Simulation summary

According to SCAN+rVV10, Sn substituting for Ga in HfFeCoGa (F-43m) (1 in 8) (remark: doubtful: it includes the strain energy of another functional's geometry) has a substitution energy E_sub of 0.95 eV.

According to MACE-MPA-0 (machine-learned potential), Re incorporated on the Mg sublattice in chalcopyrite magnesium silicon phosphide (1 in 16) has a substitution energy E_sub of 2.56 eV.

According to MACE-MPA-0 (machine-learned potential), tetragonal Nb2FePd (P4/mmm) has an elastic stiffness c44 of 53.44 GPa, a Poisson's ratio (Voigt–Reuss–Hill average) of 0.383, a polycrystalline longitudinal sound velocity of 5.047 km/s, a polycrystalline transverse sound velocity of 2.196 km/s and a Debye characteristic temperature from elastic data of 295.2 K.

According to HSE06+D3(BJ), Si incorporated on the Sb sublattice in stibioclaudetite (SbAsO3) (P2_1/c) (1 in 8) has a substitution energy E_sub of -0.92 eV.

According to HSE, the (10-10) hexagonal Ti3Co2Ga3 surface (P-62m) (22.8 Å film) has an E_vac − EF of 4.08 eV.

At the r²SCAN level, Fe incorporated on the Ni sublattice in tetragonal Ru4NiAl5 (P4/mmm) (1 in 4) shows a near-Fermi-level density of states (DOS, window half-width ≈ 0.4 eV) of 0.585 states/eV per atom, an electron spin polarization in an energy window around EF of -0.21 % and a highest spin moment of any atom of 2.642 μB.

According to r²SCAN, CsScS2 (P63/mmc) has an E_form of -2.00 eV/atom.

According to r2SCAN+rVV10+SOC, Cd incorporated on the Zn sublattice in tetragonal Mg6IrZn (I4/mmm) (1 in 9) has a near-Fermi-level density of states (DOS, window half-width ≈ 0.4 eV) of 0.296 states/eV per atom.